First-principles data

We ran PET-OMAD-S (machine-learned potential) on BaAl2SiSn (P3m1) and found that its V/N is 26.4 Å³/atom.
When ZnPtGe4N4 (P42/mcm) is calculated with HISS, the calculated band gap is 2.95 eV.
We ran r²SCAN+rVV10 on Pb4SrBaAs4 (P2/m) (remark: without LO-TO splitting) and found that its top zone-centre optical mode is 181 cm⁻¹.
When zinc-blende indium(III) phosphide (F-43m) ((110) plane strained biaxially by -0.75%) is calculated with r2SCAN meta-GGA, the ρ_calc is 4.750 g/cm^3, the average nearest-neighbor distance is 2.545 Å, the distance from phosphorus to the closest atom in its first coordination shell is 2.545 Å, the maximum first-shell P–neighbour separation r_max is 2.552 Å and the strain perpendicular to the (110) plane is 0.519 %. In experiments on unstrained InP (cubic, F-43m), the density is 4.79 g/cm³.
When RhCoP (F-43m) is calculated with PBEsol+SOC, the mean density of states in a window of roughly ±0.2 eV centred on EF is 0.444 states/eV per atom.
We ran HSE03 on Si5CGe4 (I-4m2) and found that its V/N is 18.8 Å³/atom.
When CuNi3 (I4/mmm) is calculated with DFT-LDA, the magnetic moment per atom is 0.35 μ_B/atom.
When Hg4ZnSe2Te3 (I-4m2) is calculated with DFT (PBEsol), the GH is 15.06 GPa, the Young's modulus E in the Hill approximation is 40.80 GPa, the single-crystal elastic constant C11 is 72.59 GPa, the single-crystal elastic constant C12 is 27.66 GPa, the single-crystal elastic constant C13 is 40.82 GPa and the single-crystal elastic constant C33 is 57.99 GPa.